Simulation summary

Crystal  Space group  System  Method  Remark  Result
Ca2NF  P-3m1  -  SevenNet-0 (machine-learned potential)  -  volume per atom 16.1 Å3/atom
NbN  Fm-3m  at 10 GPa  r²SCAN  -  density of states within about 0.2 eV of the Fermi energy 0.438 states/eV per atom; average vF 8.874 10⁵ m/s
ilmenite (FeO3Ti)  -  under +4.5% shear between [1-100] and [0001]  GGA-PBE  -  net spin moment 0.80 Bohr magnetons per atom
S2ScTa  P-3m1  -  SevenNet-l3i5 (machine-learned potential)  without LO-TO splitting  highest optical phonon frequency at Γ 314 cm⁻¹
GaIn3  Cmmm  under 3 GPa  DFT-LDA  -  lowest zone-center optical phonon frequency (negative if imaginary) 27.74 cm⁻¹
1T-HfS2  -  ε_biax = +0.8% in the (0001) plane  PET-OMat-S+D3(BJ) (machine-learned potential)  -  E_strain 1.394 meV atom⁻¹; avg. in-plane stress (+ = tension) 1.299 GPa
AlAs2Ga2P  P3m1  -  DFT-LDA  -  volume per atom 21.4 Å3/atom
HfO6Pb2Ti  Fm-3m  -  SevenNet-l3i5 (machine-learned potential)  -  bulk modulus 168 GPa
Al6Cu2Ru  Cmcm  -  PET-MAD-S 1.6 (machine-learned potential)  -  bulk modulus 104 GPa
Si4TaTiZr2  Pmm2  -  revPBE  -  density of states within about 0.2 eV of the Fermi energy 0.434 states/eV per atom
GaBP2  P-4m2  -  DFT-LDA  -  formation enthalpy -0.19 eV per atom
MgCd3ZnTe5  Cm  +1% biaxial strain in the (001) plane  r²SCAN  -  harmonic average of the effective mass of holes over crystal directions 0.272 m_0; E_strain 1.009 meV atom⁻¹; avg. in-plane stress (+ = tension) 0.539 GPa
AlMoRhCo  Pmmm  at 7.5 GPa  r²SCAN  -  calculated band gap 0.00 eV
AlPt2  P-3m1  cell parameters taken from Ni2Al  r²SCAN  -  mean nearest-neighbour (NN) spacing 2.350 angstrom; average nearest-neighbor distance at the 14-coordinate Pt site 2.631 angstrom
Co3RuSi4  R3  ε_biax = +1% in the (0001) plane  GGA-PBE  -  out-of-plane strain normal to (0001) -0.778 %
Bi2SeTe2  -  2D form  PBE+D4  -  EA 4.24 eV